DFT results

GePoTe (space group P21/m) by DFT-LDA -> theoretical E_gap 0.0 eV
LaAlSe2 (space group Pm) by TPSSh -> average volume per atom 25 Å^3/atom
BSe, 2D sheet by rVV10 -> electron affinity χ 3.1 eV
SnHgSe2, 2D sheet, 2L, parallel orientation, Se eclipsing Se by EV93 (remark: doubtful) -> electron affinity χ 3.6 eV
GeP, 2D sheet, 2L, parallel orientation, P eclipsing P by HISS -> ionization energy 6.2 eV
YTaN2 (space group P63/mmc) by GGA-PBEsol -> average volume per atom 12 Å^3/atom
Eu2Ir3Pt (space group R-3m) by GGA-PBEsol -> average volume per atom 18 Å^3/atom
Hf2Zr4Pt3Rh3 (space group Pmmm), superlattice period 1 + 1 by r²SCAN -> average distance from Pt to its 11 nearest neighbors 2.944 Å
CaMg2Se3 (space group P-3m1) by r²SCAN -> formation energy from the elements -1.7 eV/atom
VW3 (space group Immm) by r²SCAN -> density of states within about 0.4 eV of the Fermi energy 0.435 states/eV per atom
SrAsH (space group R3m) by PBEsol+D3(BJ) -> second-order elastic constant C33 63.24 GPa, second-order elastic constant C44 36.79 GPa, Poisson's ratio νH in the Hill approximation 0.257, vL (polycrystal) 4.123 km/s, vt (polycrystal) 2.359 km/s, Debye temperature from elastic constants 285.6 K
NbIr3 (space group P63/mmc) by GGA-PBEsol -> formation energy from the elements -0.6 eV/atom
Ti2Fe3As2 (space group R3m) by MACE-MPA-0+D3(BJ) (machine-learned potential) -> K0 265 GPa
AgAuIn2 (space group P21/c), superlattice period 2 + 2 by r²SCAN -> formation energy from the elements -0.1 eV/atom
ordered InSe0.5S0.5 (space group P2/m), superlattice period 1 + 1 by SevenNet-l3i5 (machine-learned potential) (remark: doubtful: it relaxed to a cell whose proportions differ from the given one's by over 8%) -> Debye temperature from elastic constants 160.2 K
CrFeSiGe (space group P4/nmm), superlattice period 1 + 1 by rSCAN -> density of states within about 0.4 eV of the Fermi energy 0.732 states/eV per atom, spin polarization near the Fermi level -75.95 %, largest single-site spin moment (m_max) 2.019 Bohr magnetons